First-principles data

An O atom (bonded to 1 Ga and 3 Zn at 1.85 to 2.12 Å) in amorphous Ga-Zn oxide (Ga:Zn = 1:1) (defect-free, quenched sample 8) was studied in r²SCAN with semicore states (remark: such values missed their lab check; a learned potential made the glass; the sign means little, as η is near 1), where its ¹⁷O QCC (C_Q) equals 2.54 MHz.
Within r²SCAN+rVV10, one N2 molecule in a-HfAl2O5 (at one cell's bottleneck, in a ring of 3 Al, 1 Hf and 4 O atoms, centred 1.99 Å from the nearest atom of the undisturbed glass, closest contact N to O 2.11 Å) (remark: not checked against measurements; a learned potential made the glass; bonds of the glass change; for the intact gas, which may also react with the glass; the gas is partly an ion, which semilocal DFT favours; a lower path may be missing) is found to have an activation energy for permeation, from the gas phase to the top of the easiest path through the glass of 4.63 eV, an ETS − E_min for diffusion (TS: highest point of the easiest path through the glass, min: lowest-energy site) of 3.89 eV and a ΔE_ZPE for the barrier to permeation of 0.08 eV.
Within PBEsol at r²SCAN's lattice, a native nitrogen interstitial next to a native nitrogen interstitial in wurtzite GaN (space group P63mc) (charge +1, C1 symmetry, local vibrational mode: the highest of 7, shared by the defect's N and N) is found to have an ω_harm of 1225 cm⁻¹.
Interstitial K in MgZnO2 (space group Pmc21) (an ordered alloy) was studied in r²SCAN with HSE06 band edges (remark: a lower state may be missing), where its max. stable charge state q equals 1 e and its lowest stable charge state equals 0.00 e.
Within r²SCAN, a Ga atom (bonded to 4 O; 3.30 Å from the defect) at interstitial H (charge +1; as a hydroxyl; nearest metals Ga at 2.3 Å, In at 2.6 Å, Ga at 2.7 Å, In at 2.9 Å and In at 2.9 Å) in In-Ga-O in the amorphous phase (In:Ga at. ratio 1:5) (remark: such values missed their lab check; a learned potential made the glass; the sign means little, as η is near 1) is found to have a ⁷¹Ga quadrupolar coupling constant C_Q of 17.3 MHz and an electric field gradient asymmetry parameter of 0.94.
CHC(C)CHO adsorbed on Ir(100) was studied in rev-vdW-DF2, where its shortest C–Ir bond length between adsorbate and surface equals 1.93 Å, its maximum C-C bond length within the adsorbate equals 1.50 Å, its d_max(C-H) within the adsorbate equals 1.12 Å and its adsorbate C–O bond length equals 1.21 Å.
Within r²SCAN, an O atom (bonded to 1 In and 3 Zn; 3.95 Å from the defect) at an O vacancy with one H 2.9 Å away (charge -1; as H on metal; the missing O was bonded to 1 In and 3 Zn; the metals nearest to the vacant site are Zn at 1.5 Å, Zn at 1.6 Å, Zn at 1.9 Å, In at 2.7 Å and In at 2.9 Å) in In-Zn-O in the amorphous phase (In:Zn at. ratio 1:2) (remark: not checked against measurements; a learned potential made the glass; metals trap two of the electrons, and in HSE06 such forms are almost never as stable as charge +1; without the cell's charged background, about 0.2 eV higher per unit of positive charge; with the core hole its sign may differ) is found to have an initial-state O 1s core-level shift (CLS) from the mean O binding energy in the defect-free film of -0.11 eV and an initial-state O 1s core-level shift (CLS) from the same atom's binding energy in the pristine structure of -0.29 eV.
The reaction O-H* + Ge(OEt)4 → O-Ge(OEt)3* + EtOH (first ligand exchange) on (0001) surface of α-Al2O3, hydroxylated with 15.3 bridging OH per nm² (calculated in a cell of 1.37 square nanometers) was studied in HSE06-D3(BJ)//r²SCAN+rVV10 (remark: not checked against measurements), where its adsorption energy prior to reaction (negative values indicate binding) equals -1.29 eV, its E(separated products) − E(separated reactants) equals -0.92 eV, its ΔE_rxn (separated reactants → separated products, best site found) equals -1.17 eV, its energy change on going from infinitely separated reactants to surface-bound products, before any desorb equals -1.74 eV and its energy change on desorption of the product molecule (adsorbed → gas) equals 0.82 eV.
Within rev-vdW-DF2//r²SCAN+rVV10, the reaction Ga(CH3)3(g) → Ga(CH3)2* + CH3* (dissociative adsorption; Ga(CH3)2 goes to the As atom and CH3 to the Ga atom) at two bonded surface atoms (bare Ga and bare As) on adsorbate-free GaAs(111)A in its (2×2) phase (cell cross-section 1.66 nm² parallel to the surface) (remark: r2SCAN+rVV10 missed its lab check on barriers) is found to have an activation energy from the adsorbed state of 0.18 eV, a transition-state energy relative to the separated reactants of -0.35 eV, a reverse activation barrier Ea(rev) of 0.54 eV and an overall energy barrier (largest rise from any state to a later one) of 0.18 eV.
Within r²SCAN+rVV10, polar orthorhombic (Pca21) Hf0.5Zr0.5O2 with La on 6.25% of the cation sites and Ta on 6.25% of the cation sites (Hf14Zr14La2Ta2O64 SQS (one configuration), (001) film, in-plane strain +2% biaxial, single domain, long axis labelled 1, polarization axis labelled 3 with its sense taken from the fluorite parent) (remark: not checked against measurements) is found to have a substrate-clamped piezoelectric constant d33,f in the out-of-plane direction of -7.72 pm/V.
Within r²SCAN+rVV10, a freestanding (011)-oriented HfO2 thin film 8 cation layers thick, cut from the ferroelectric orthorhombic Pca2_1 phase (bulk P along [001], H2O surface density of 5 per 37 Å² on each of the two faces) (remark: not checked against measurements; the bare film is only metastable; some molecules are loosely bound and turn easily; sensitive to the arrangement of H) is found to have a Δ(E_vac − E_VBM) relative to the bare film (bulk VBM, mean of the two faces) of -0.09 eV.
A Ga atom (bonded to 4 O at 1.81 to 1.86 Å) in amorphous oxide with a metal composition of In:Ga:Zn = 3:2:1 (non-defective cell, melt-quench realization 6) was studied in r²SCAN with semicore states (remark: such values missed their lab check; a learned potential made the glass), where its ⁷¹Ga quadrupolar coupling constant C_Q equals 15.5 MHz.
polar orthorhombic (Pca21) Hf0.5Zr0.5O2 with Ge on 6.25% of the cation sites and Ti on 6.25% of the cation sites (unstressed, one Hf14Zr14Ge2Ti2O64 SQS, +P to −P along the lowest unconstrained path located, 32 f.u. switched) was studied in r²SCAN+rVV10 (remark: the saddle is unconfirmed), where its saddle-point volume per cation site equals 33.48 Å3 and its theoretical band gap (at the transition state) equals 3.53 eV.
Within ωB97M-V//ωB97X-D3(BJ), the reaction CpNi(NO)(g) + HCl(g) → NiCl(NO)(g) + C5H6(g) (remark: this method missed its lab check on activation energies; spin-contaminated; part of the path wasn't followed, so the barrier may be higher; a lower saddle may exist) is found to have an activation enthalpy at 298 K relative to the separated reactants on the singlet surface of 75.2 kJ/mol.
a single Cl adatom on unpassivated W-terminated WC(0001) was studied in r²SCAN+rVV10 (remark: this method missed its lab check on barriers), where its adatom migration barrier for hopping in the most favorable direction equals 0.774 eV.
Within r²SCAN with a full core hole, an O atom (neighbours Ga at 1.84 Å (which has 4 O), Ga at 1.97 Å (5 O), In at 2.09 Å (6 O)) in amorphous oxide with a metal composition of In:Ga:Zn = 2:3:1 (non-defective cell, melt-quench realization 8, spectrum broadened by 1 eV, photon energies calibrated using the experimental ZnO peak) (remark: not checked against measurements; a learned potential made the glass) is found to have an absolute height of the 1st of 3 peaks in the oxygen K-edge absorption spectrum of 1.31 Mb, a σ_abs at O K-edge peak 2 of 3 of 0.71 Mb and a peak absorption cross section σ_peak at the oxygen K edge (3rd peak out of 3) of 0.99 Mb.
An antimony dopant on a tin site next to a zinc dopant on a tin site in rutile SnO2 (space group P42/mnm) (charge +1, spin 1, about C1 symmetry, nucleus: Sb with 6 O at 1.94 to 2.03 Å, part of the defect, 4.97 Å from the atom with the most spin) was studied in r²SCAN on HSE06 geometries (remark: the isotropic part lacks core polarization; in a test radical the isotropic part was over 25% off the all-electron value), where its isotropic ¹²¹Sb hyperfine coupling constant equals -6.69 MHz and its axial hyperfine parameter b of ¹²¹Sb (A∥ = A_iso + 2b) equals 0.19 MHz.
La on Zr's site in monoclinic ZrO2 (space group P21/c) (net spin 1 μB at charge 0 and 0 μB at charge -1) was studied in r²SCAN (remark: the same atoms are lower as another defect; such barriers missed their lab check, and real ones can be far lower), where its classical thermal barrier for electron capture from the 1D configuration-coordinate model, starting charge state 0 equals 1.06 eV.
anatase TiO2 with 1 V for Ti and 1 N for O in 16 formula units (lowest arrangement found, stress-free, space group Pm, the ideal anatase cell's axes a ≤ b) was studied in PBEsol on r²SCAN+rVV10 geometries (remark: not checked against measurements), where its average Born effective charge of O along the a axis equals -3.36 e, its average Z*bb(O) equals -3.10 e, its site-averaged BEC of O along c equals -2.89 e, its average Born effective charge of N along the a axis equals -0.94 e, its average Z*bb(N) equals -4.85 e and its site-averaged BEC of N along c equals -2.19 e.
Within HSE06 on r²SCAN geometries, AlAs (space group F-43m) (uniaxial tension along [111] superimposed on a constant hydrostatic tensile stress of 2 GPa, other stress components relaxed, stress and strain relative to the hydrostatic state) (remark: not checked against measurements) is found to have an ideal tensile strength estimated at the r2SCAN peak strain of 12.7 GPa.
Within r²SCAN, a copper dopant on an aluminum site in YAG (Al5Y3O12) (substitutional site 16a, coordination number 6 with O ligands, mean bond length at the site 1.92 Å) (remark: the spin is unsure) is found to have an unpaired electron number in the q = +2 state of 0.0, an unpaired electron number in the q = +1 state of 1, an unpaired electron number in the q = 0 state of 2, an unpaired electron number in the q = -1 state of 1, an unpaired electron number in the q = -2 state of 0.0 and an on-site magnetic moment of Cu in the +1 charge state, integrated over the PAW sphere of 0.50 μB.
Nickel diffusion by exchange with a vacancy in ZrC (space group Fm-3m) (on the C sublattice, in a pair with one C vacancy) was studied in PBEsol on r²SCAN geometries (remark: not checked against measurements), where its solute–vacancy binding energy (positive = attractive) equals 0.17 eV.
A tungsten dopant on a germanium site in rutile GeO2 (+1 charge state with 1 unpaired spin, without phonon-carrier scattering, isotropic average) was studied in r²SCAN + T-matrix and Boltzmann transport (remark: this method missed its lab check on dopants that give free carriers; the defect's scattering is probably a little low; leaves out scattering by the defect's spin or reorientation), where its defect concentration for a 10% reduction in lattice thermal conductivity at room temperature equals 2.6e+19 cm⁻³ and its defect concentration for a 50% reduction in lattice thermal conductivity at room temperature equals 5e+20 cm⁻³.
The reaction Zn-O + H2S → Zn-SH + H-O of one molecule with one Zn-O bond in a-InGaZnO4 (one representative bond, r = 2.01 Å, attacked atom Zn (neighbors O ×4), leaving atom O (neighbors Zn ×2, In ×2, angles to the bond 107°/118°/127°)) was studied in r²SCAN+rVV10 (remark: this method missed its lab check on reaction energies; a learned potential made the glass; other bonds change too; the search is unsure in glasses with a metal; the molecule falls apart with no barrier), where its reaction energy ΔE referenced to the isolated molecule and the bare glass, negative if favorable equals 1.88 eV.